formula & space group & case & experimental value & functional & remark & result \\
\hline
MoNb$_2$O$_8$ & Cmm2, No. 35 & at 7.5 GPa & - & r2SCAN & - & CBM effective mass 1.44 m0 \\
Ni$_6$MnMo & P-6m2, No. 187 & - & - & r2SCAN & - & D(E) averaged from about 0.2 eV below to about 0.2 eV above E$_F$ 0.809 states/eV per atom; spin polarization P close to the Fermi level 20.54 %; maximum site-projected spin moment 3.789 Bohr magnetons \\
ordered Sn$_{0.75}$Ge$_{0.25}$O$_2$ & Immm, No. 71 & -2.4% biaxial strain in the (001) plane, other dimensions held & - & r2SCAN & - & calculated energy band gap 2.3 eV \\
AgKC$_2$N$_2$ & R-3m, No. 166 & -3% uniaxial strain along [1-100] & - & PBEsol & - & ΔE vs. the undeformed cell 0.508 meV per atom; uniaxial normal stress (compression negative) -0.174 GPa \\
WC-type MoC & - & - & MoC (phase not stated): band gap 0 eV (a metal, no gap) & r²SCAN+rVV10 & - & calculated energy band gap 0.0 eV \\
NdIr2Cd & Pmma & on the lattice of NdCo2Cd & - & HSE12s & 4f levels left out & calculated energy band gap 0.0 eV \\
In4GaAlN6 & #143 & - & - & HSE06@PBE & - & calculated lowest direct bandgap 1.417 eV \\
Mn$_3$Si & Pm-3n, No. 223 & at 8 GPa & - & LDA & - & net magnetic moment μ 0.3 μ_B/atom \\